DFT results

monoclinic CaMgNi₃O₈ (#8) by DFT-HSE06 → calculated band gap 2.60 eV
TiZnGa, film with its surfaces parallel to the (112̄0) planes, thickness ≈ 8 Å, Al substituted for the outermost Ga by DFT-PBEsol → calculated band gap 0.00 eV
rhombohedral CuGaSi₂O₆ (#146) by DFT-HSE06 → calculated band gap 2.36 eV
monoclinic TaPtSe₂Te₂ (#6), freestanding sheet, 2L by DFT (LDA) → calculated band gap 0.00 eV
ScHf2Si2 (P4/mbm), (100) surface, 3.5 Å film by HSE03+SOC → calculated band gap 0.00 eV
monoclinic Nb₃Rh₇ (#12), (100) surface, t_film = 13.7 Å by DFT-HSE06 → calculated band gap 0.00 eV
ThCr2Si2-type SrRh₂As₂, (101) surface, t_film = 7.6 Å by r2SCAN+SOC → calculated band gap 0.00 eV
tetragonal FrInO₂ (#122) by HISS → calculated band gap 3.91 eV